Calculated properties

Task: estimate the binary-encounter-Bethe (BEB) theory on G0W0 levels//ωB97X-D3(BJ) result for gaseous NbF4(NCO) (name: tetrafluoro(isocyanato)niobium) (remark: not checked against measurements).
Answer: total electron-impact ionization cross section at 15 eV 0.277 Å², total electron-impact ionization cross section at 20 eV 2.15 Å², total electron-impact ionization cross section at 30 eV 6.09 Å², total electron-impact ionization cross section at 50 eV 10.2 Å², total electron-impact ionization cross section at 70 eV 12.0 Å² and total electron-impact ionization cross section at 100 eV 12.8 Å²

Task: estimate the binary-encounter-Bethe (BEB) theory on G0W0 levels//ωB97X-D3(BJ) result for gaseous SiF2(OH)2 (name: difluorodihydroxysilane) (remark: not checked against measurements).
Answer: total electron-impact ionization cross section at 15 eV 0.153 Å², total electron-impact ionization cross section at 20 eV 1.34 Å², total electron-impact ionization cross section at 30 eV 3.93 Å², total electron-impact ionization cross section at 50 eV 6.70 Å², total electron-impact ionization cross section at 70 eV 7.81 Å² and total electron-impact ionization cross section at 100 eV 8.24 Å²

Task: estimate the binary-encounter-Bethe (BEB) theory on G0W0 levels//ωB97X-D3(BJ) result for gaseous WOF4 (name: tetrafluorooxotungsten) (remark: not checked against measurements).
Answer: total electron-impact ionization cross section at 15 eV 0.0384 Å², total electron-impact ionization cross section at 20 eV 1.33 Å², total electron-impact ionization cross section at 30 eV 4.34 Å², total electron-impact ionization cross section at 50 eV 7.62 Å², total electron-impact ionization cross section at 70 eV 9.05 Å² and total electron-impact ionization cross section at 100 eV 9.75 Å²

Q: What does binary-encounter-Bethe (BEB) theory on G0W0 levels//ωB97X-D3(BJ) give for gaseous CF3OH (name: trifluoromethanol) (remark: not checked against measurements)?
A: The total electron-impact ionization cross section at 15 eV is 0.0361 Å², the total electron-impact ionization cross section at 20 eV is 0.740 Å², the total electron-impact ionization cross section at 30 eV is 2.72 Å², the total electron-impact ionization cross section at 50 eV is 5.09 Å², the total electron-impact ionization cross section at 70 eV is 6.16 Å² and the total electron-impact ionization cross section at 100 eV is 6.70 Å².

Q: What does binary-encounter-Bethe (BEB) theory on G0W0 levels//ωB97X-D3(BJ) give for gaseous TiFCl3 (name: trichlorofluorotitanium) (remark: not checked against measurements)?
A: The total electron-impact ionization cross section at 15 eV is 1.33 Å², the total electron-impact ionization cross section at 20 eV is 4.70 Å², the total electron-impact ionization cross section at 30 eV is 9.28 Å², the total electron-impact ionization cross section at 50 eV is 13.1 Å², the total electron-impact ionization cross section at 70 eV is 14.0 Å² and the total electron-impact ionization cross section at 100 eV is 13.7 Å².

Task: estimate the binary-encounter-Bethe (BEB) theory on G0W0 levels//ωB97X-D3(BJ) result for gaseous TaF4(NCO) (name: tetrafluoro(isocyanato)tantalum) (remark: not checked against measurements).
Answer: total electron-impact ionization cross section at 15 eV 0.273 Å², total electron-impact ionization cross section at 20 eV 2.09 Å², total electron-impact ionization cross section at 30 eV 6.00 Å², total electron-impact ionization cross section at 50 eV 10.1 Å², total electron-impact ionization cross section at 70 eV 11.9 Å² and total electron-impact ionization cross section at 100 eV 12.6 Å²